DFT results

crystal, symmetry, case, functional, result
Cu2HfTe3, C2/m, "temperature: 600, bands: hse06, carriers: holes, doping: 19", "AMSET without the carriers' screening of phonons (r2SCAN's bands fitted to HSE06's, with spin-orbit coupling)", Seebeck coefficient with 10¹⁹ holes per cm³ at 600 K by AMSET 263 μV/K; peak power factor with holes at 600 K by AMSET 16.0 μW/(cm K²); peak power factor with holes at 600 K by AMSET along the best axis 30.6 μW/(cm K²); ratio of the best axis's peak power factor with holes at 600 K by AMSET to the worst axis's at that doping 3.9; peak figure of merit with holes at 600 K for an assumed lattice 0.64
(010) NaSrAlTiO5 surface, C2, -, r2SCAN, surface energy 1.23 J/m2
La8Ac3TlPo12, P-3m1, -, r2SCAN, volume 38.1 Å³/atom
Ba3LaIr, P4/mmm, -, r2SCAN, largest atomic moment 0.06 μB; magnetisation 0.01 T; size of the spin polarisation at Fermi level 4 %
Sc3O4, P2/c, -, r2SCAN, net moment 0.00 μB/atom
Sn2AsTe, R-3m, -, r2SCAN+rVV10, density 6.74 g/cm³; energy above competing phases 36 meV/atom; cohesive energy 3.28 eV/atom; states at Fermi level 0.54 per eV per atom
Li2Cu5S5, R3m, -, r2SCAN, bulk modulus 64 GPa
RbPbAt3, R3c, -, HSE06, calculated least direct gap 2.05 eV
Ba2LaGaO5, P21/c, -, r2SCAN, density 5.96 g/cm³; energy above competing phases -8 meV/atom; cohesive energy 5.74 eV/atom
GaPSe4, P-42c, -, strained cells' stresses (r2SCAN+rVV10), "longitudinal modulus, as AMSET was given it 35 GPa"
ZrMoTeSeS2, P-3m1, -, rev-vdW-DF2, volume 22.6 Å³/atom
(120) Cu7Be6 surface, P4/m, -, r2SCAN, surface energy 2.06 J/m2